DFT (PBE) run on Hf3Sb (P6_3/mmc, No. 194) finished: density of states within about 0.4 eV of the Fermi level = 0.999 states/eV per atom
DFT (PBEsol) run on Mo3CP2 (R32, No. 155), Ta substituting for Mo (Ta_Mo), 16.7% Ta finished: density of states within about 0.4 eV of the Fermi level = 0.380 states/eV per atom
DFT (PBEsol) run on Ti5Ge3 (P6_3/mcm, No. 193), neutral interstitial H (H_i), 32-atom cell finished: density of states within about 0.4 eV of the Fermi level = 0.766 states/eV per atom
DFT (PBEsol) run on Li4Ag2InBi (R3m, No. 160), neutral Bi on the Li site (Bi_Li) (site 4 of 4), 32-atom cell finished: density of states within about 0.4 eV of the Fermi level = 0.243 states/eV per atom
DFT (PBE) run on Si7C (P-43m) finished: density of states within about 0.4 eV of the Fermi level = 0.082 states/eV per atom
DFT (PBEsol) run on Pd2Si (dipalladium silicide) (P31m, No. 157), neutral Si on the Pd site (Si_Pd) (4-fold site), 27-atom cell finished: density of states within about 0.4 eV of the Fermi level = 0.231 states/eV per atom
r2SCAN meta-GGA run on FeCoPdNi (Pmmm, No. 47), Cu substituting for Co (Cu_Co), 25% Cu finished: density of states within about 0.4 eV of the Fermi level = 0.493 states/eV per atom, spin polarisation near the Fermi level = -49.07 %, net spin moment of the cell = 22.44 μB, largest spin moment on one atom = 3.337 μB
optB88-vdW run on Ba2TiNbO6 (P4/mmm, No. 123) finished: density of states within about 0.4 eV of the Fermi level = 0.221 states/eV per atom
revPBE run on TiPt2PdSi4 (Pm, No. 6) finished: density of states within about 0.4 eV of the Fermi level = 0.493 states/eV per atom
vdW-DF-cx run on V2H (divanadium hydride) (I4_1/amd, No. 141), neutral interstitial N (N_i), 24-atom cell finished: density of states within about 0.4 eV of the Fermi level = 0.526 states/eV per atom
DFT (PBEsol) run on ordered Hf0.25Zr0.75N (Pm-3m, No. 221), C substituting for N (C_N) (next to 6 Zr), 1 in 32 finished: density of states within about 0.4 eV of the Fermi level = 0.338 states/eV per atom
r2SCAN+rVV10 run on NbWSSe3 (P3m1, No. 156), As substituting for Se (As_Se) (site 3 of 6), 16.7% As finished: density of states within about 0.4 eV of the Fermi level = 0.564 states/eV per atom
DFT (PBEsol) run on TaWN2 (Pmm2, No. 25) finished: density of states within about 0.4 eV of the Fermi level = 0.385 states/eV per atom
vdW-DF2 run on MgCu2 (Fd-3m, No. 227) finished: density of states within about 0.4 eV of the Fermi level = 0.360 states/eV per atom
DFT (PBE) run on MgAl3B8 (Pmmm, No. 47), neutral Al-site vacancy (V_Al) (site 2 of 2), 48-atom cell finished: density of states within about 0.4 eV of the Fermi level = 0.112 states/eV per atom
DFT (PBEsol) run on Hf4CN3 (Cmmm, No. 65) finished: density of states within about 0.4 eV of the Fermi level = 0.259 states/eV per atom
DFT-LDA run on CsCl-type RuSi (Pm-3m), Sn substituting for Si, 1 in 16 finished: density of states within about 0.4 eV of the Fermi level = 0.177 states/eV per atom
PBE+SOC run on Ta3Ga2 (P4/mbm, No. 127) finished: density of states within about 0.4 eV of the Fermi level = 0.368 states/eV per atom
PBE+D3(BJ) run on ordered Ge0.5SiSn0.5C (P3m1, No. 156), neutral Sn on the C site (Sn_C) (next to 3 Si and 1 Sn), 24-atom cell finished: density of states within about 0.4 eV of the Fermi level = 0.113 states/eV per atom
DFT (PBE) run on Au (Fm-3m), Cu substituting for Au, 1 in 27 (remark: doubtful) finished: density of states within about 0.4 eV of the Fermi level = 0.347 states/eV per atom
DFT (PBEsol) run on HfNbAlC (P-3m1, No. 164) finished: density of states within about 0.4 eV of the Fermi level = 0.344 states/eV per atom
r2SCAN meta-GGA run on Y3InP4 (Pm-3m, No. 221) finished: density of states within about 0.4 eV of the Fermi level = 0.173 states/eV per atom
r2SCAN meta-GGA run on GaSn (I-4m2, No. 119), Zn substituting for Sn (Zn_Sn), 1 in 16 finished: density of states within about 0.4 eV of the Fermi level = 0.524 states/eV per atom
r2SCAN meta-GGA run on CoPtNi (P3m1), Cu substituting for Ni, 25% Cu finished: density of states within about 0.4 eV of the Fermi level = 0.889 states/eV per atom, spin polarisation near the Fermi level = -68.60 %, net spin moment of the cell = 10.82 μB, largest spin moment on one atom = 2.127 μB
r2SCAN meta-GGA run on fluorite-type CoSi2 (Fm-3m), As substituting for Si, 1 in 16 finished: density of states within about 0.4 eV of the Fermi level = 0.289 states/eV per atom
DFT (PBE) run on diamond-cubic Ge (Fd-3m) finished: density of states within about 0.4 eV of the Fermi level = 0.036 states/eV per atom
BLYP run on zinc-blende copper(II) oxide, N substituting for O (N_O), 6.25% N finished: density of states within about 0.4 eV of the Fermi level = 1.025 states/eV per atom
rSCAN run on ZrMoS4 (Pmma, No. 51), neutral Zr-site vacancy (V_Zr), 24-atom cell finished: density of states within about 0.4 eV of the Fermi level = 0.527 states/eV per atom
DFT-LDA run on MgSc2Ga2 (P4/mbm), neutral Mg-on-Sc antisite, 30-atom cell finished: density of states within about 0.4 eV of the Fermi level = 0.663 states/eV per atom
DFT (PBEsol) run on WSiC2 (P3m1, No. 156), Ga substituting for Si (Ga_Si) (site 2 of 2), 1 in 8 finished: density of states within about 0.4 eV of the Fermi level = 0.346 states/eV per atom
PBE+D3(BJ) run on TiPtSe4 (P-3m1, No. 164), neutral Se-site vacancy (V_Se) (next to 3 Ti), 24-atom cell finished: density of states within about 0.4 eV of the Fermi level = 0.451 states/eV per atom
r2SCAN meta-GGA run on KNi2Se2 (I4/mmm) finished: density of states within about 0.4 eV of the Fermi level = 1.083 states/eV per atom